DFT results

Calculations on Sn on P's site in zinc-blende GaP (F-43m) (charge -1, no free-carrier scattering) with r²SCAN + T-matrix and Boltzmann transport (remark: this method missed its lab check on dopants that give free carriers; the defect's scattering is probably a little low) yield a lattice heat conductivity for 1 × 10¹⁷ defects per cubic centimetre at 300 K of 103 W/m-K, a lattice thermal conductivity at 300 K for a defect concentration of 1 × 10¹⁸ cm⁻³ of 96.6 W/m-K, a lattice heat conductivity for 1 × 10¹⁹ defects per cubic centimeter at 300 K of 71.3 W/m-K, a κ_latt(300 K) at a defect concentration of 1×10²⁰ cm⁻³ of 39.0 W/m-K and a lattice part of the thermal conductivity at 300 K with 1 × 10²¹ defects per cm³ of 17.5 W/m-K.